Formula; Space group; System; Theory; Remark; Result
HF2⁻-induced Si–Si cleavage of Si(OH)3-SiH3 in water (cluster model for Si); -; microsolvated by 6 extra waters, 1 mol/L etchant, associative route; B3LYP-D4/C-PCM; this method missed its lab check; rise in G at 25 °C evaluated between the same two points as the ωB97M-V barrier 74.9 kJ mol⁻¹
α-cristobalite SiO2(101) with 4.9 Si-CH3 per nm²; -; etch step (*O)3Si(CH3) + H2O(g) → (*O)2Si(CH3)(OH) + *OH (H2O breaking the Si-O back bond), cell area 1.63 nm²; r²SCAN+rVV10; charges from the smooth valence density; "AIM atomic charge of the reacting Si at the TS geometry 3.13 e; AIM atomic charge of the reacting H at the TS geometry 0.69 e"
a free-standing (100) film of 8 cation layers cut from tetragonal (P42/nmc) HfO2; -; indexed on a 3.6 × 3.6 × 5.2 Å cell, with 3 HF taken up on each face per 37 Å² cell; one-shot HSE06 on r²SCAN+rVV10 orbitals and geometries; "not checked against measurements; it may have no barrier to the lower form; sensitive to the arrangement of H; only metastable; the k-mesh can miss a band edge"; "E_vac − E_VBM averaged over both surfaces 8.48 eV; EA (average of both surfaces) 2.16 eV; computed VBM–CBM gap (counting any surface states) 6.32 eV"
Al3Sc; No. 221; Cl(i) migration; r²SCAN+rVV10 on rescaled r²SCAN geometries; not checked against measurements; "classical energy barrier to three-dimensional migration (no ZPE) 0.50 eV; energy barrier to diffusion in 3D with zero-point vibrational energy from r2SCAN 0.51 eV"
gas-phase reaction InMe2(OtBu) → InMe(OtBu) + Me; -; -; a collision-limit estimate on ωB97M(2)//PBE0-D3(BJ); not checked against measurements; "log10(k∞,max/s⁻¹) at 200 °C -10.8; log10(k∞,max/s⁻¹) at 300 °C -5.8; log10(k∞,max/s⁻¹) at 400 °C -2.2"
O* on a-InGaZnO4, OH density 6.9 nm⁻²; -; adsorbate surface density 0.86 × 10¹⁸ m⁻²; r²SCAN+rVV10; "one small patch, and a learned potential made the glass; the surface is metastable, as it has a lower form; a bond of the surface opens"; "shortest O(adsorbate)-Ga(surface) bond length 1.87 Å; shortest adsorbate O–surface O bond length 1.49 Å"
Cl/Si0.5Ge0.5(100)-(2×1) (two Cl per dimer, one on each atom); -; reaction GeH4 → GeH3* + H*, surface cell area 1.22 nm²; r²SCAN+rVV10; one random arrangement of the alloy; "dTS(Ge–Si) of the bond formed in the reaction 2.78 Å; dTS(H–Ge) of the bond formed in the reaction 2.04 Å; Ge–H separation at the saddle point for the bond that breaks 1.95 Å; lower limit of the transition-state imaginary frequency 871 1/cm"
amorphous In-Ga-Zn-O (In:Ga:Zn = 5:1:6); -; "In atom (neighbours O at 2.11, 2.18, 2.24, 2.25 and 2.29 Å; H at 1.87 Å; nearest metal In at 3.07 Å; 1.87 Å from the defect) at an O vacancy holding two H (charge +2; as one H on metal and a hydroxyl; the missing O was bonded to 3 In; nearest metals In at 2.0 Å, In at 2.3 Å, In at 2.6 Å, In at 2.9 Å and In at 3.3 Å)"; r2SCAN meta-GGA; "not checked against measurements; a learned potential made the glass; without the cell's charged background, about 0.2 eV higher per unit of positive charge; with the core hole its sign may differ"; "In 1s BE shift (initial state only) vs. mean In BE of the defect-free film 0.30 eV; change in the atom's initial-state In 1s binding energy on introducing the defect 0.35 eV"
parallel bilayer of PtSe2 on HfSe2 in AbC CaB stacking; -; stacking sequence read from the bottom up, capital letters denote anions, lattice-matched by strain; optB86b-vdW; not checked against measurements; electrostatic potential difference (vacuum above minus vacuum below) 78.7 mV
amorphous In-Ga oxide (In:Ga = 1:1); -; "O atom (bonded to 2 In and 1 Ga; 3.32 Å from the defect) at interstitial H (charge -1; as a hydroxyl; nearest metals Ga at 2.4 Å, Ga at 2.5 Å, Ga at 2.5 Å, Ga at 2.8 Å and In at 2.9 Å)"; LAK on r²SCAN geometries; "such values missed their lab check; a learned potential made the glass; it may ionize in a larger cell; metals trap two of the electrons, and in HSE06 such forms are almost never as stable as charge +1; includes a lasting rearrangement of the glass"; nuclear quadrupole coupling constant C_Q of ¹⁷O 4.30 MHz
oxygen vacancy with 2 incorporated hydrogen atoms near the interface of amorphous Al2O3 on amorphous InGa3Zn2O8; -; 0.4 angstroms inside the Al2O3 (amorphous) from interface 2; HSE06 hybrid DFT; "one site in one model; shallow levels aren't counted; the passivant doesn't stay bonded at the defect; includes a wider rearrangement of the stack"; "lowest-formation-energy charge state with the Fermi level at the valence band edge of amorphous InGa3Zn2O8 4 e; q at EF = E_CBM of amorphous InGa3Zn2O8 2 e"
an isolated pair of neutral Ne and Lu atoms; -; lowest electronic state found, spin-unrestricted; scalar-relativistic ωB97M-V; unlike r2SCAN's; "net unpaired electron count at an internuclear distance of 0.7 Å 3; net unpaired electron count at an internuclear distance of 0.8 Å 3"
O interstitial in amorphous In-Zn-O (In:Zn = 1:2); -; at a site where it rests at charge 0 as a peroxide ion, with O bonded to In at 2.18 Å, In at 2.23 Å, In at 2.32 Å, and O bonded to Zn at 2.02 Å, Zn at 2.05 Å, Zn at 2.27 Å; HISS; "a learned potential made the glass; not checked against measurements, and a related check on crystals missed; one site in one model; includes a lasting rearrangement of the glass"; "(2-/0) transition level below the conduction band 0.97 eV; (2-/0) transition level above the valence band 1.86 eV"
amorphous WO3 with 4.1 OH/nm² (model of the native oxide on W); -; reaction Ru(cymene)(chd) → Ru(cymene)* + chd (Ru(cymene)(chd) = (1,3-cyclohexadiene)(p-cymene)ruthenium), surface cell area 1.46 nm²; r²SCAN+rVV10; "not checked against measurements; one patch of a glass that a learned potential made"; overall energy change of reaction from isolated reactants to isolated products 0.14 eV
the aqueous cleavage of the Ge-Ge bond of Ge(SiH3)2(OH)-GeH3 (a cluster model of SiGe) by OH⁻; -; 3 further explicit waters, etchant at 1 mol/L, associative path; r²SCAN-D4/SMD//B3LYP-D4; "this method missed its lab check; the change with temperature is unreliable; ωB97M-V's barriers for Ge and SiGe are far above those from measured etch rates"; base-10 logarithm of the per-bond Eyring rate in s⁻¹ at 80 °C and an etchant concentration of 1 mol L⁻¹ -1.7
NiSi; No. 62; gold dopant on a nickel site (Au(Ni)); RPBE on r²SCAN geometries; not checked against measurements; dissolution energy of Au with elemental bulk Au and Ni as reference states 1.72 eV